intermetallic Mn<sub>2</sub>CoPtNi<sub>12</sub> (I4/mmm) by WC -> N(E) within ~0.4 eV of E<sub>F</sub> 1.289 states/eV per atom, spin polarization ratio near the Fermi energy -32.82 %, max. atomic spin moment m<sub>s</sub> 3.127 Bohr magnetons
titanium niobium tungsten nitride (Ti<sub>3</sub>Nb<sub>2</sub>WN<sub>6</sub>) (Cmmm) by revTPSS -> N(E) within ~0.4 eV of E<sub>F</sub> 0.478 states/eV per atom
TaTi<sub>7</sub>SiC<sub>3</sub> (Cm), strained +3% in shear between [001] and [010] by PBEsol -> N(E) within ~0.4 eV of E<sub>F</sub> 0.682 states/eV per atom, elastic strain energy 0.510 meV atom⁻¹, τ<sub>shear</sub> 0.381 GPa
HfZrNb2O8 (Amm2), +1% biaxial strain in the (001) plane by r²SCAN (remark: doubtful: the average over energy may be far from the value at the Fermi level itself, and can even change the other way) -> N(E) within ~0.4 eV of E<sub>F</sub> 0.553 states/eV per atom
intermetallic ScZn<sub>2</sub> (I4<sub>1</sub>/amd) by revPBE -> N(E) within ~0.4 eV of E<sub>F</sub> 0.643 states/eV per atom
tungsten molybdenum nitride (W<sub>2</sub>MoN<sub>3</sub>) (P3m1), (0001) biaxial strain, ε<sub>∥</sub> = +2%, ε<sub>⊥</sub> = 0 by AM05 -> N(E) within ~0.4 eV of E<sub>F</sub> 0.699 states/eV per atom, average in-plane stress (tensile positive) 11.13 GPa
Ta8Nb2Ge5 (C2/m) by WC (remark: doubtful: the cells may differ in a second way, such as a distortion that only some of them made, so their differences needn't come from the stated change) -> N(E) within ~0.4 eV of E<sub>F</sub> 0.506 states/eV per atom
platinum bismuth antimonide (PtBiSb) (R3) by PBEsol -> N(E) within ~0.4 eV of E<sub>F</sub> 0.275 states/eV per atom
TiSiC<sub>2</sub> (P3m1), same cell size and shape as TaSiC<sub>2</sub> by r²SCAN -> N(E) within ~0.4 eV of E<sub>F</sub> 0.436 states/eV per atom
intermetallic TiTaAl<sub>2</sub> (C2/m), uniaxial strain ∥ [010]: -1.5% by LDA -> N(E) within ~0.4 eV of E<sub>F</sub> 0.623 states/eV per atom
BiGaSe2Te (P3m1), at 0.5 GPa by r²SCAN+D3(BJ) -> N(E) within ~0.4 eV of E<sub>F</sub> 0.185 states/eV per atom
α-Ti<sub>3</sub>C<sub>2</sub>Si, (0001) biaxial strain, ε<sub>∥</sub> = +2.4%, ε<sub>⊥</sub> = 0 by PBEsol -> N(E) within ~0.4 eV of E<sub>F</sub> 0.313 states/eV per atom, elastic strain energy 18.96 meV atom⁻¹, average in-plane stress (tensile positive) 10.38 GPa